Computed values

| crystal | space group | functional | D(E) averaged from about 0.2 eV below to about 0.2 eV above E<sub>F</sub> [states/eV per atom] |
|---|---|---|---|
| TaNbMo<sub>2</sub>P<sub>4</sub> | P3m1 | DFT (PBE) | 0.457 |